DFT results

## sodium indium gallium fluoride (NaIn$_{2}$GaF$_{6}$) (space group No. 225), neutral interstitial Li atom ($\mathrm{Li_{i}}$), 40-atom cell
r2SCAN results
maximum host-atom displacement: 0.487 angstrom

## AuF$_{12}$Sb$_{2}$ (space group No. 2), neutral interstitial Cu atom ($\mathrm{Cu_{i}}$), 30-atom cell
r²SCAN+D3(BJ) results
maximum host-atom displacement: 0.726 angstrom

## BGa$_{3}$In$_{4}$P$_{8}$ (space group No. 3), neutral P vacancy defect (VP) (site 3 of 4), 32-atom cell
r2SCAN results
maximum host-atom displacement: 0.591 angstrom

## lanthanum titanium iridium phosphide (La$_{2}$TiIr$_{4}$P$_{3}$) (space group No. 115), neutral interstitial Ar atom ($\mathrm{Ar_{i}}$), 30-atom cell
r2SCAN results
maximum host-atom displacement: 1.112 angstrom

## ScZrRuGa intermetallic (space group No. 99), neutral interstitial O atom ($\mathrm{O_{i}}$), 32-atom cell
r2SCAN results
maximum host-atom displacement: 0.369 angstrom

## CaMg$_{4}$Rh intermetallic (space group No. 51), neutral Ca vacancy defect (VCa), 48-atom cell
r2SCAN results
maximum host-atom displacement: 0.134 angstrom

## LuFe$_{4}$Al$_{8}$ intermetallic (space group No. 139), neutral interstitial C atom ($\mathrm{C_{i}}$), 26-atom cell
PBEsol results
maximum host-atom displacement: 0.428 angstrom

## URuAl intermetallic (space group No. 189), neutral native Al interstitial ($\mathrm{Al_{i}}$), 27-atom cell
PBEsol results
maximum host-atom displacement: 2.344 angstrom

## CeFe4As12 (space group Im-3), neutral N interstitial, 34-atom cell
PBEsol results
maximum host-atom displacement: 0.307 angstrom

## ordered In$_{0.875}$Al$_{0.125}$As (space group No. 160), neutral native In interstitial ($\mathrm{In_{i}}$), 48-atom cell
r2SCAN results
maximum host-atom displacement: 1.404 angstrom

## Cr2TiO4 (space group Fddd), neutral O interstitial, 28-atom cell
HSE06 results
maximum host-atom displacement: 0.321 angstrom

## Sc$_{3}$CoAl$_{5}$ intermetallic (space group No. 38), neutral native Co interstitial ($\mathrm{Co_{i}}$), 36-atom cell
r2SCAN results
maximum host-atom displacement: 0.406 angstrom

## MgHg3Se2Te2 (space group Cmm2), neutral Hg interstitial, 32-atom cell
r2SCAN results
maximum host-atom displacement: 0.817 angstrom

## Ca$_{2}$Ge$_{3}$Pd$_{4}$Si (space group No. 115), neutral native Si interstitial ($\mathrm{Si_{i}}$), 30-atom cell
r2SCAN results
maximum host-atom displacement: 2.211 angstrom

## hafnium platinum silicide (Hf$_{2}$PtSi$_{2}$) (space group No. 127), neutral Pt-on-Hf antisite (PtHf), 40-atom cell
r2SCAN results
maximum host-atom displacement: 0.113 angstrom

## Sr8Pd5Au (space group I-4), neutral Au interstitial, 28-atom cell
r2SCAN results
remark: doubtful: the cell, or its vacuum, may be too small for this result
maximum host-atom displacement: 1.581 angstrom

## zinc niobium fluoride (ZnNbF$_{6}$) (space group No. 149), neutral interstitial Ar atom ($\mathrm{Ar_{i}}$), 24-atom cell
r2SCAN results
maximum host-atom displacement: 2.008 angstrom

## K2CuP (space group Cmcm), neutral Cu interstitial, 32-atom cell
r2SCAN results
maximum host-atom displacement: 0.999 angstrom

## NNiOSc (space group No. 47), neutral interstitial H atom ($\mathrm{H_{i}}$), 32-atom cell
PBEsol results
maximum host-atom displacement: 0.254 angstrom

## lanthanum indium carbide (La$_{9}$In$_{3}$C$_{2}$) (space group No. 164), neutral native In interstitial ($\mathrm{In_{i}}$), 28-atom cell
r2SCAN results
maximum host-atom displacement: 0.480 angstrom

## gold silver antimonide (AuAgSb) (space group No. 216), neutral interstitial C atom ($\mathrm{C_{i}}$), 24-atom cell
r2SCAN results
maximum host-atom displacement: 0.478 angstrom

## lithium barium aluminum fluoride (LiBaAlF$_{6}$) (space group No. 149), neutral interstitial Ne atom ($\mathrm{Ne_{i}}$), 27-atom cell
r2SCAN results
maximum host-atom displacement: 0.059 angstrom

## Fe$_{3}$ZnAl$_{4}$ intermetallic (space group No. 123), neutral Zn-on-Fe antisite (ZnFe) (site 2 of 3), 32-atom cell
r2SCAN results
remark: doubtful
maximum host-atom displacement: 0.090 angstrom

## Zn2SnSe4 (space group P-42m), neutral Sn interstitial, 28-atom cell
r2SCAN results
maximum host-atom displacement: 1.860 angstrom

## Pt$_{2}$Pd$_{9}$Cu intermetallic (space group No. 123), neutral interstitial N atom ($\mathrm{N_{i}}$), 48-atom cell
r2SCAN results
maximum host-atom displacement: 0.111 angstrom

## ordered In$_{2.5}$Ga$_{0.5}$S$_{4}$ (space group No. 82), neutral native In interstitial ($\mathrm{In_{i}}$), 28-atom cell
PBEsol results
maximum host-atom displacement: 1.232 angstrom

## Ga5AlN6 (space group C222), neutral N interstitial, 24-atom cell
PBEsol results
maximum host-atom displacement: 0.548 angstrom

## Ag4Al3 (space group R3m), neutral Ag interstitial, 28-atom cell
r2SCAN results
maximum host-atom displacement: 1.109 angstrom

## CSi$_{11}$ (space group No. 115), neutral native C interstitial ($\mathrm{C_{i}}$), 48-atom cell
r2SCAN results
maximum host-atom displacement: 0.671 angstrom

## cesium potassium gold antimonide (CsK$_{3}$Au$_{2}$Sb$_{2}$) (space group No. 6), neutral native K interstitial ($\mathrm{K_{i}}$), 32-atom cell
r2SCAN results
maximum host-atom displacement: 1.217 angstrom

## Y$_{2}$RuIn$_{3}$ intermetallic (space group No. 194), neutral native Ru interstitial ($\mathrm{Ru_{i}}$), 36-atom cell
r2SCAN results
maximum host-atom displacement: 1.104 angstrom

## Hg$_{2}$Se$_{3}$TeZn$_{2}$ (space group No. 115), neutral interstitial F atom ($\mathrm{F_{i}}$), 32-atom cell
r2SCAN results
maximum host-atom displacement: 0.402 angstrom